Al8Ir in I4/mmm, -2.25% (110) biaxial strain; rev-vdW-DF2; density of states N(E) averaged over approximately EF ± 0.2 eV 0.416 states/eV per atom
HfS5TeZr2 in P1; HSE06+D3; calculated E_gap 1.38 eV
FePd6Ru in P4/mmm; MACE-MPA-0 (machine-learned potential); C44 112.1 GPa; Hill-averaged Poisson ratio 0.307; longitudinal wave speed cL in a polycrystal 5.067 km s⁻¹; aggregate shear-wave velocity VS 2.674 km s⁻¹; θD from the mean sound velocity 361.9 K
As2Ga5N2P in Imm2; AM05; density of states N(E) averaged over approximately EF ± 0.2 eV 0.015 states/eV per atom
SnBr4 in C2/c, at 8 GPa; mBEEF; hole effective mass (harmonic mean over directions) 0.659 mₑ
AlBN2 in P-4m2, -1.5% (110) biaxial strain; HSE06@PBE; calculated E_gap 3.86 eV
C20H8S2 in P21/c, at 4.5 GPa; rVV10; calculated E_gap 1.82 eV
AlB2-type VB2 in P6/mmm, -2.4% biaxial strain in the (0001) plane; r²SCAN; lowest zone-center optical phonon frequency (negative if imaginary) 500.5 cm-1